ZnIrCaSr (space group #160) | r2SCAN+rVV10 | reflection dip wavelength λ$_{dip}$: 600 nm | R at the reflectance dip: 46 %
Zn$_{3}$MoZr$_{4}$ (space group #123) | r²SCAN | reflection dip wavelength λ$_{dip}$: 690 nm | R at the reflectance dip: 50 %
Cu$_{2}$LaCa (space group #194) | r²SCAN | reflection dip wavelength λ$_{dip}$: 490 nm | R at the reflectance dip: 41 %
CaAgGe2 (space group P21/m) | r²SCAN | reflection dip wavelength λ$_{dip}$: 650 nm | R at the reflectance dip: 39 %
AuSnS2 (space group R-3m) | r2SCAN+rVV10 | reflection dip wavelength λ$_{dip}$: 470 nm | R at the reflectance dip: 23 %
AgPdLaCa (space group #216) | r²SCAN | reflection dip wavelength λ$_{dip}$: 450 nm | R at the reflectance dip: 37 %
AuPdHf (space group #107) | r²SCAN | reflection dip wavelength λ$_{dip}$: 690 nm | R at the reflectance dip: 32 %
MnSrSb$_{2}$ (space group #129) | r2SCAN+rVV10 | reflection dip wavelength λ$_{dip}$: 540 nm | R at the reflectance dip: 32 %
ZrMg$_{5}$ (space group #2) | r²SCAN | reflection dip wavelength λ$_{dip}$: 560 nm | R at the reflectance dip: 63 %
Al$_{3}$PdHf$_{3}$Si$_{2}$ (space group #189) | r²SCAN | reflection dip wavelength λ$_{dip}$: 420 nm | R at the reflectance dip: 48 %
Nb2Pt9Zn (space group P4/mmm) | r²SCAN | reflection dip wavelength λ$_{dip}$: 690 nm | R at the reflectance dip: 58 %
WTa$_{10}$ (space group #12) | r²SCAN | reflection dip wavelength λ$_{dip}$: 560 nm | R at the reflectance dip: 39 %
ZnNi$_{2}$Mg (space group #123) | r²SCAN | reflection dip wavelength λ$_{dip}$: 420 nm | R at the reflectance dip: 35 %
Nb$_{5}$Si (space group #65) | r²SCAN | reflection dip wavelength λ$_{dip}$: 440 nm | R at the reflectance dip: 51 %
BaSr2Ag2 (space group P4/mbm) | r²SCAN | reflection dip wavelength λ$_{dip}$: 680 nm | R at the reflectance dip: 59 %
Ti6IrPt (space group Pm-3) | r²SCAN | reflection dip wavelength λ$_{dip}$: 400 nm | R at the reflectance dip: 41 %
ZnAg$_{3}$Ba$_{2}$Sb$_{4}$ (space group #115) | r2SCAN+rVV10 | reflection dip wavelength λ$_{dip}$: 720 nm | R at the reflectance dip: 37 %
AuSc$_{2}$Se (space group #166) | r²SCAN | reflection dip wavelength λ$_{dip}$: 700 nm | R at the reflectance dip: 44 %
ZrHfMg$_{2}$ (space group #11) | r²SCAN | reflection dip wavelength λ$_{dip}$: 700 nm | R at the reflectance dip: 58 %
Zr$_{4}$C$_{2}$AsS (space group #187) | r²SCAN | reflection dip wavelength λ$_{dip}$: 530 nm | R at the reflectance dip: 37 %
FrGaGe (space group P-6m2) | r²SCAN | reflection dip wavelength λ$_{dip}$: 600 nm | R at the reflectance dip: 29 %
SrRu2AsP (space group I4mm) | r²SCAN | reflection dip wavelength λ$_{dip}$: 570 nm | R at the reflectance dip: 40 %
Ru$_{4}$TaSc$_{3}$ (space group #139) | r²SCAN | reflection dip wavelength λ$_{dip}$: 420 nm | R at the reflectance dip: 47 %
LaPdZn2 (space group Cmcm) | r²SCAN | reflection dip wavelength λ$_{dip}$: 670 nm | R at the reflectance dip: 54 %
HfFe2Al5 (space group I4/mmm) | r²SCAN | reflection dip wavelength λ$_{dip}$: 440 nm | R at the reflectance dip: 48 %
SnLa$_{2}$ (space group #139) | r²SCAN | reflection dip wavelength λ$_{dip}$: 510 nm | R at the reflectance dip: 53 %
Y4BiS2 (space group Cmcm) | r2SCAN+rVV10 | reflection dip wavelength λ$_{dip}$: 440 nm | R at the reflectance dip: 30 %
Ir$_{3}$RhSc$_{4}$ (space group #139) | r²SCAN | reflection dip wavelength λ$_{dip}$: 420 nm | R at the reflectance dip: 28 %
IrRhCo$_{2}$Ti$_{2}$Si$_{2}$ (space group #115) | r²SCAN | reflection dip wavelength λ$_{dip}$: 600 nm | R at the reflectance dip: 46 %
GaCuPtMg (space group #216) | r²SCAN | reflection dip wavelength λ$_{dip}$: 510 nm | R at the reflectance dip: 30 %
Hg2UCl5 (space group I4/mmm) | r2SCAN+rVV10 | reflection dip wavelength λ$_{dip}$: 410 nm | R at the reflectance dip: 11 %
Hf2Rh3Ga (space group P-3m1) | r²SCAN | reflection dip wavelength λ$_{dip}$: 580 nm | R at the reflectance dip: 36 %